c-ZrO2 (100) slab in vacuum (Fm-3m, 5 cation layers), clean slab with symmetry constraints / r²SCAN+rVV10 (remark: the same calculation in HSE06 missed its lab check; keeps its phase only while its symmetry is held; the k-mesh can miss a band edge) / bulk-referenced ionization potential (average of the two surfaces): 7.91 eV